DFT results

Crystal; Symmetry; Functional; Result
cubic SrFe4As12; Im-3; r2SCAN; "average Bader volume of Sr 16.5 Å3; average Bader volume of Fe 11.3 Å3; average Bader volume of As 19.0 Å3"
NaTlCuCl6; C2; r2SCAN+U+rVV10; "average Bader volume of Na 9.5 Å3; average Bader volume of Tl 17.7 Å3; average Bader volume of Cu 10.6 Å3; average Bader volume of Cl 29.9 Å3"
monoclinic ordered K1.5Na0.5RuO4; C2/c; r2SCAN; "average Bader volume of K 19.2 Å3; average Bader volume of Na 8.2 Å3; average Bader volume of Ru 12.4 Å3; average Bader volume of O 17.6 Å3"
tetragonal Hf4Co3Ru; I4/mmm; r2SCAN; "average Bader volume of Hf 13.8 Å3; average Bader volume of Co 17.4 Å3; average Bader volume of Ru 22.3 Å3"